HSE06 gives the (11-20) facet of Pt2AuZn7 (P3m1, no. 156) (8.5 Å thick) a work function of 4.53 eV.
vdW-DF predicts that Bi substituting for Ca in CaMnF6 (P312) (1 in 6) has a theoretical widest gap near the Fermi level of 2.201 eV and a theoretical gap between filled and empty levels of 0.000 eV.
PET-OMat-S (machine-learned potential) gives the (11-20) surface of Li2Ba2SbBi (P-6m2) (12.3 Å film) a surface energy of 0.56 J/m2.
GAM predicts that the (100) surface of In5AsSb4 (I-4) (20.3 Å film) has an ionization energy of 4.18 eV.